SnTe₄Ti in I-4 by DFT (r2SCAN) -> E_f -0.3 eV atom⁻¹
Hf₂MoN₂V in Pm by DFT (PBEsol) -> E_f -1.0 eV atom⁻¹
AlO₃Y in P2₁/m by DFT (r2SCAN) -> E_f -3.6 eV atom⁻¹ [expt.: AlO3Y (perovskite, Pnma): formation enthalpy = -1813.4 kJ/mol (298 K)]
LaPdZn₄ in F-43m by PET-MAD-S 1.6 (machine-learned potential) -> E_f -0.4 eV atom⁻¹
ZrTiPd in Cmcm by DFT (PBEsol) -> E_f -0.4 eV atom⁻¹
Ca2Mn3As2O2 in I-4m2 by DFT (PBEsol) -> E_f -1.4 eV atom⁻¹
SrCu5 in F-43m by WC -> E_f 0.1 eV atom⁻¹
B₆Hf₂Sc in P6/mmm by PET-OMat-S (machine-learned potential) -> E_f -1.0 eV atom⁻¹
N₄YZr₃ in Pm-3m by WC -> E_f -1.9 eV atom⁻¹
Au₂GeSe₂Te₂Zn in P1 by DFT (PBEsol) -> E_f -0.1 eV atom⁻¹
Ag₂Si in Immm by DFT (PBEsol) -> E_f 0.2 eV atom⁻¹
Ca₄InZn in P4/mmm by PET-MAD-S 1.6 (machine-learned potential) -> E_f -0.3 eV atom⁻¹
GaRb₂Se₆Tl in Cm by optB88-vdW (remark: doubtful: it includes the strain energy of another functional's geometry) -> E_f -0.5 eV atom⁻¹
AuPdSb in F-43m by RPA@r²SCAN -> E_f 0.0 eV atom⁻¹
Cu₂In₄PS₄Sb in C222 by PET-OMat-S (machine-learned potential) -> E_f -0.3 eV atom⁻¹
BaZrPt in P4/nmm by MACE-MPA-0 (machine-learned potential) -> E_f -0.6 eV atom⁻¹
SSe₇Ti₃W in P3m1 by rVV10 -> E_f -0.9 eV atom⁻¹
Be₂F₃I in Cm by r²SCAN+D3(BJ) -> E_f -2.7 eV atom⁻¹
AgCuMg₆ in I4/mmm by hybrid DFT (HSE06) -> E_f -0.1 eV atom⁻¹
Cd4SnTe5 in I4/mmm by TM -> E_f -0.3 eV atom⁻¹
Au₂Ti₅V in P-4m2 by hybrid DFT (HSE06) -> E_f -0.3 eV atom⁻¹
SrCaLa2Au in P4/mmm by DFT (r2SCAN) -> E_f -0.2 eV atom⁻¹
BaPtSn₃ in I4mm by RPA@r²SCAN -> E_f -0.7 eV atom⁻¹
H₃NbSe₆Ta₂ in Cm by r²SCAN+rVV10 (remark: doubtful: it includes the strain energy of another functional's geometry) -> E_f -0.8 eV atom⁻¹